First-principles data

Q: What does optB88-vdW give for ordered Cd0.25Zn0.75O (R3m) (remark: doubtful: the gap is so narrow that the bands may be inverted)?
A: The electron effective mass m* is 0.08 m_e.

Task: estimate the LDA result for an isolated sheet of MoSSe (remark: doubtful).
Answer: electron affinity 4.5 eV

Task: estimate the PBE+D3(BJ) result for MgPbCl2Br2 (Cm) (remark: doubtful).
Answer: electron effective mass m* 1.12 m_e

Task: estimate the PET-OMAD-S (machine-learned potential) result for Re2Si (I4/mmm).
Answer: elastic constant C44 167.6 GPa, ν_VRH 0.302, speed of sound (longitudinal, polycrystalline) 5.410 km/s, transverse sound velocity v_t of the polycrystalline aggregate 2.880 km/s and θ_D from the mean sound velocity 403.1 K

Q: What does HSE06 give for HfSi3C4 (P3m1) (at a pressure of 6 GPa)?
A: The calculated band-gap energy is 1.6 eV.

Task: estimate the PBEsol result for NiMn (Amm2) (at a pressure of 5 GPa).
Answer: a 3.982 angstrom, length of lattice vector b 2.480 angstrom, lattice constant c 4.235 angstrom, crystal density 9.024 g cm⁻³, mean NN distance 2.445 angstrom and shortest bond length from Mn to its first coordination sphere 2.445 angstrom

Task: estimate the PBEsol result for BaMgHfTiO6 (F-43m).
Answer: frequency of the lowest Γ-point optical mode (negative values denote imaginary frequencies) -245.3 cm-1 and average high-frequency dielectric constant 5.591

Task: estimate the PBE result for PbSnSTe (R3m) (ε_biax = -1.2% in the (11-20) plane).
Answer: volume per atom 29 Å³/atom